At the TM level, Hf3Ru3BP2 in P-62m (remark: doubtful: it includes the strain energy of another functional's geometry) shows a formation enthalpy of -1.1 eV atom⁻¹. According to DFT-r2SCAN, tetragonal Zn<sub>5</sub>Cu<sub>4</sub> in I4/mmm, #139 has a cell volume per atom of 13 Å^3/atom. At the MACE-MPA-0 (machine-learned potential) level, tetragonal CoCu<sub>5</sub> in P4/mmm, #123 shows a lowest optical phonon frequency at Γ (imaginary shown as negative) of 84.20 1/cm. According to DFT-PBEsol, SrCa3S4 in P4/mmm has an ε<sub>s</sub> of 12. At the rMGGAC level, tetragonal BeCdGe<sub>2</sub>As<sub>4</sub> in I-4, #82 (+2% strain along the [001] axis, no transverse cell relaxation) shows a theoretical lowest direct bandgap of 1.317 eV. At the PET-OMat-S+D3(BJ) (machine-learned potential) level, triclinic AuSCl in P-1, #2 shows a lowest optical phonon frequency at Γ (imaginary shown as negative) of 55.11 1/cm. At the PET-OMAD-S (machine-learned potential) level, half-Heusler TiPdSn in F-43m, #216 shows a longitudinal wave velocity of the polycrystalline aggregate of 4.955 km s⁻¹, a transverse wave speed c<sub>T</sub> in a polycrystalline solid of 2.449 km s⁻¹ and a θ<sub>D</sub> from elastic constants of 305.7 K. At the DFT-PBEsol level, tetragonal Zn<sub>2</sub>SnPbSb<sub>4</sub> in I-4, #82 (pressure: 3 GPa) shows a density of states within about 0.2 eV of the Fermi energy of 0.082 states/eV per atom.